Simulation summary

[r2SCAN+rVV10] Bi3LaMg [Pbcm]: unsigned quadrupole coupling constant (QCC) of Mg = 2.37 MHz, frequency of the uppermost Mg NQR line = 0.711 MHz
[r2SCAN+rVV10] C5H12N8O8 [I-4]: C16 = -6.3 GPa
[r2SCAN] Zr2Au2Zn15 [R-3m]: theoretical energy band gap = 0.0 eV
[HSE06] As2Cs3Cu3 [R-3m]: theoretical minimum direct band gap = 2.05 eV, bandgap calculated with spin–orbit coupling (SOC) = 2.02 eV